{"formula": "ZrHfCN", "sg": "P3m1, trigonal", "case": "(11-20)-oriented surface, 6.4 Å thick film", "xc": "r²SCAN", "density of states within about 0.2 eV of the Fermi level [states/eV per atom]": 0.373}
{"formula": "Ru2LaGeN", "sg": "Cmcm, orthorhombic", "case": "(100)-oriented surface, 7.9 Å thick film", "xc": "EV93", "density of states within about 0.2 eV of the Fermi level [states/eV per atom]": 0.750}
{"formula": "Cu2NiCo", "sg": "R-3m, rhombohedral", "case": "(11-20)-oriented surface, 3.7 Å thick film", "xc": "HSE06", "remark": "doubtful: the cells may be in different spin or electronic states, so their differences needn't come from the stated change", "density of states within about 0.2 eV of the Fermi level [states/eV per atom]": 0.238, "spin polarisation near the Fermi level [%]": 7.82, "largest spin moment on one atom [μB]": 2.272}
{"formula": "AlAg", "sg": "Fd-3m, cubic", "case": "(001)-oriented surface, 6.0 Å thick film", "xc": "MS-PBEl", "remark": "doubtful", "density of states within about 0.2 eV of the Fermi level [states/eV per atom]": 0.337}
{"formula": "HfRhSi", "sg": "Pnma", "case": "(010) surface, 7.8 Å film", "xc": "MS0", "density of states within about 0.2 eV of the Fermi level [states/eV per atom]": 0.788}
{"formula": "Cu4AuY5", "sg": "P4/mmm, tetragonal", "case": "(110)-oriented surface, 9.8 Å thick film", "xc": "HSEsol", "density of states within about 0.2 eV of the Fermi level [states/eV per atom]": 0.721}
{"formula": "MnRhCoGa", "sg": "F-43m", "case": "(110) surface, 4.1 Å film", "xc": "PBEsol", "density of states within about 0.2 eV of the Fermi level [states/eV per atom]": 1.051, "spin polarisation near the Fermi level [%]": -14.04, "largest spin moment on one atom [μB]": 3.351}
{"formula": "ScGe2", "sg": "Cmcm", "case": "(100) surface, 7.7 Å film", "xc": "PBEsol", "density of states within about 0.2 eV of the Fermi level [states/eV per atom]": 0.576}
{"formula": "Ti2PtSi2", "sg": "P4/mbm", "xc": "r²SCAN+SOC", "density of states within about 0.2 eV of the Fermi level [states/eV per atom]": 0.568}
{"formula": "Sn2InMg7", "sg": "I4/mmm, tetragonal", "case": "(100)-oriented surface, 9.6 Å thick film", "xc": "LDA", "density of states within about 0.2 eV of the Fermi level [states/eV per atom]": 0.331}
{"formula": "Ni2Pd3Fe3Mn2", "sg": "P4mm, tetragonal", "case": "(110)-oriented surface, 5.7 Å thick film", "xc": "HSEsol", "remark": "not the ground state", "density of states within about 0.2 eV of the Fermi level [states/eV per atom]": 0.260, "largest spin moment on one atom [μB]": 4.540}
{"formula": "In5ZnMg4", "sg": "P-1, triclinic", "case": "(001)-oriented surface, 13.5 Å thick film", "xc": "HSE06", "remark": "doubtful", "density of states within about 0.2 eV of the Fermi level [states/eV per atom]": 0.349}
{"formula": "Pd2TiZr", "sg": "P4/mmm, tetragonal", "case": "(110)-oriented surface, 13.0 Å thick film", "xc": "HSEsol", "density of states within about 0.2 eV of the Fermi level [states/eV per atom]": 0.700}
{"formula": "InSbTe3", "sg": "P2/m, monoclinic", "case": "ultrathin sheet, 2L", "xc": "rev-vdW-DF2", "remark": "doubtful: the k-mesh, or the interpolation on it, may be too coarse", "density of states within about 0.2 eV of the Fermi level [states/eV per atom]": 0.358}
{"formula": "Zn2AuTi", "sg": "F-43m, cubic", "case": "(110)-oriented surface, 6.6 Å thick film", "xc": "rev-vdW-DF2", "density of states within about 0.2 eV of the Fermi level [states/eV per atom]": 0.768}
{"formula": "Sr2Cu", "sg": "Pnma", "case": "(010) surface, 8.6 Å film", "xc": "PBEsol", "density of states within about 0.2 eV of the Fermi level [states/eV per atom]": 0.841}
{"formula": "Nb2MnSi2", "sg": "P4/mbm", "case": "(100) surface, 6.3 Å film", "xc": "r²SCAN+rVV10", "remark": "not the ground state", "density of states within about 0.2 eV of the Fermi level [states/eV per atom]": 0.686, "spin polarisation near the Fermi level [%]": -24.32, "largest spin moment on one atom [μB]": 3.670}
{"formula": "Sn2Se3 (tin sesquiselenide)", "sg": "P-3m1, trigonal", "xc": "rev-vdW-DF2", "density of states within about 0.2 eV of the Fermi level [states/eV per atom]": 0.391}
{"formula": "Y2ZnIn", "sg": "P4/mmm", "case": "(110) surface, 12.7 Å film", "xc": "vdW-DF-cx", "density of states within about 0.2 eV of the Fermi level [states/eV per atom]": 1.005}
{"formula": "YAuCuSi2", "case": "(100) film, about 10 Å thick, with Cd for the outermost Au", "xc": "optB88-vdW", "density of states within about 0.2 eV of the Fermi level [states/eV per atom]": 0.475}
{"formula": "Ga2V2Nb", "sg": "C2/m, monoclinic", "xc": "r²SCAN-L", "density of states within about 0.2 eV of the Fermi level [states/eV per atom]": 0.563}
{"formula": "GaZnPdRh", "sg": "P4mm, tetragonal", "case": "(110)-oriented surface, 12.9 Å thick film", "xc": "PBEsol", "density of states within about 0.2 eV of the Fermi level [states/eV per atom]": 0.295}
{"formula": "RhPt4", "sg": "R-3m", "case": "(10-11) surface, 4.8 Å film", "xc": "HSE06", "density of states within about 0.2 eV of the Fermi level [states/eV per atom]": 0.957}
{"formula": "AlGaZn2La", "case": "(100)-oriented slab, t_film ≈ 10 Å, surface ∥ parent {100}_tet", "xc": "r²SCAN", "density of states within about 0.2 eV of the Fermi level [states/eV per atom]": 0.518}
{"formula": "NiHf4Ge", "sg": "I422, tetragonal", "xc": "r²SCAN-L", "density of states within about 0.2 eV of the Fermi level [states/eV per atom]": 1.155}
{"formula": "Au", "sg": "Fm-3m", "xc": "TM", "density of states within about 0.2 eV of the Fermi level [states/eV per atom]": 0.279, "mean Fermi velocity [10⁵ m/s]": 13.59}
{"formula": "CoZrHfSi2", "sg": "C2/m, monoclinic", "case": "(010)-oriented surface, 3.8 Å thick film", "xc": "PBEsol", "density of states within about 0.2 eV of the Fermi level [states/eV per atom]": 1.059}
{"formula": "Co5V2Ta", "sg": "I4/mmm, tetragonal", "case": "(100)-oriented surface, 5.4 Å thick film", "xc": "BEEF-vdW", "density of states within about 0.2 eV of the Fermi level [states/eV per atom]": 1.342, "spin polarisation near the Fermi level [%]": -21.75, "largest spin moment on one atom [μB]": 1.267}
{"formula": "AlCuV", "case": "(001)-oriented slab, thickness ~8 Å, Au replacing the outermost Cu atoms", "xc": "r²SCAN", "density of states within about 0.2 eV of the Fermi level [states/eV per atom]": 0.664}
{"formula": "PbRhCe", "sg": "P-62m, hexagonal", "xc": "r²SCAN", "density of states within about 0.2 eV of the Fermi level [states/eV per atom]": 1.402, "spin polarisation near the Fermi level [%]": 52.49, "largest spin moment on one atom [μB]": 0.714}
{"formula": "YSc4Pd5", "sg": "P4/mmm", "xc": "PBEsol", "density of states within about 0.2 eV of the Fermi level [states/eV per atom]": 0.609}
{"formula": "LaAuGe", "sg": "P-6m2", "case": "(11-20) surface, 8.8 Å film", "xc": "r²SCAN", "density of states within about 0.2 eV of the Fermi level [states/eV per atom]": 0.621}